Crystal, Space group, System, Theory, Remark, Result
orthorhombic BaHfS₃, "Cmmm, orthorhombic", "Se-on-S substitution (Se_S) (6-fold site), substitution level 1/18", MACE-MPA-0+D3(BJ) (machine-learned potential), -, ΔE_sub 0.38 eV
orthorhombic AsOF, "Pna2₁, orthorhombic", "Sn-on-As substitution (Sn_As), substitution level 1/8", HSE06+D3, doubtful: two programs disagree under rVV10, lattice parameter a 6.204 Å; length of lattice vector b 7.543 Å